Cs4CuAgAs2 (C2/m) | GGA-PBEsol | compression modulus: 18 GPa
Sc<sub>8</sub>Co<sub>6</sub>GaGe (I4/mmm) | MACE-MPA-0 (machine-learned potential) | compression modulus: 103 GPa
K<sub>2</sub>CuSb (Cmcm) | SevenNet-l3i5 (machine-learned potential) | compression modulus: 16 GPa
HfTi<sub>2</sub>Te<sub>6</sub> (P-31m) | rVV10 | compression modulus: 32 GPa
mercury sulfide (Cmc2<sub>1</sub>) | GGA-PBEsol | compression modulus: 60 GPa [measured: HgS (phase not stated): bulk modulus = 68.6 GPa]
Ag<sub>2</sub>ClI (I-42d) | r2SCAN meta-GGA | compression modulus: 31 GPa
MgZn<sub>2</sub>V<sub>2</sub>O<sub>8</sub> (C2/m) | r2SCAN meta-GGA | compression modulus: 133 GPa
In6AlN7 (R3m) | GGA-PBEsol | compression modulus: 142 GPa